Simulation summary

Au$_{2}$PtY$_{5}$ (space group Pbam, no. 55) by r²SCAN => absorption of a small sphere in water (400 to 700 nm) 24 μm²/μm³, absorption of a small sphere in water (700 to 1350 nm) 6.8 μm²/μm³
Ni2SnGe (space group P-6m2) by r²SCAN => electrons per atom (filled shells, Ni 3d) 8.9, band centre from the Fermi level (filled shells, Ni 3d) -2.20 eV, electrons per atom (filled shells, Sn 5s) 1.5, band centre from the Fermi level (filled shells, Sn 5s) -7.60 eV, electrons per atom (filled shells, Sn 5p) 2.7, band centre from the Fermi level (filled shells, Sn 5p) -3.57 eV
Cr$_{3}$Mo$_{2}$V (space group Cmmm, no. 65) by r²SCAN => mean interband ε2 from 800 to 2500 nm 26
GdPuMn2As2O2 (space group P4mm) by r²SCAN => field gradient Vzz (Gd) 16.3 ×10²¹ V/m², field gradient's asymmetry (Gd) 0.03, quadrupole coupling size (Gd) 499 MHz, highest NQR line (Gd) 250 MHz, field gradient Vzz (Mn) 2.07 ×10²¹ V/m², field gradient's asymmetry (Mn) 0.40